Calculated properties

Task: estimate the SevenNet-0 (machine-learned potential) result for LiAgF$_{2}$ (lithium silver fluoride) (Cm).
Answer: V/N 13 Å3/atom